Calculated properties

- orthorhombic Bi₄SbSc₅ (Immm): DFT-HSE06 V/N 26.6 Å^3/atom
- trigonal gallium aluminum arsenide (GaAl₂As₃) (P3m1), (11-20) biaxial strain, ε = +0.8%: DFT (LDA) E_strain 1.327 meV per atom, mean in-plane stress (negative in compression) 1.234 GPa